At the r²SCAN+rVV10 level, t-phase HfO$_2$ (space group P42/nmc) with 6.25 cation% Ca and 6.25 cation% Mo (zero pressure, one Hf$_{28}$Ca$_2$Mo$_2$O$_{64}$ SQS) (remark: the tetragonal cell is distorted, and is tetragonal only on average; the cell is held, and may deform if free) shows a mean Born effective charge of Ca of 2.55 e, a mean Born effective charge of Hf of 5.28 e, a mean Born effective charge of Mo of 5.92 e and a mean Born effective charge of O of -2.57 e. According to r²SCAN+rVV10, the tetragonal (P42/nmc) phase of Hf$_{0.5}$Zr$_{0.5}$O$_2$ doped with Ca on 3.12% of cation sites, with 1.56% of the O sites vacant for charge compensation (-3% biaxial strain relative to the polar phase's (001) plane, lowest-energy orientation for this phase, one Zr$_{16}$Hf$_{15}$CaO$_{63}$ SQS cell) has a mean Born effective charge of Ca of 2.55 e, a mean Born effective charge of Hf of 5.28 e, a mean Born effective charge of Zr of 5.40 e and a mean Born effective charge of O of -2.67 e.